| Formula | System | Functional | Remark | Reaction energy of the ligand's uptake [eV] |
|---|---|---|---|---|
| fluorinated monoclinic HfO2(-111), with 18.3 F per nm² | reaction Hf(NMe2)3* + F* + HNMe2(g) → Hf(NMe2)4* + HF(g) at a top Hf atom (originally bonded to 6 F; already out on the surface, 6.3 Å from its lattice site), in a rebuilt form of the surface, 1.31 nm² cell | rev-vdW-DF2//r2SCAN+rVV10 | not checked against measurements; includes a rearrangement of the surface; the surface has many rebuilt forms, and lower ones may exist; the surface is metastable, as it has a lower form | 0.98 |